Zr3Ti4N7 in C2/m, uniaxial strain ∥ [001]: -0.8% by PET-OMAD-S (machine-learned potential) => elastic strain energy 0.810 meV per atom, tension-positive uniaxial stress -3.124 GPa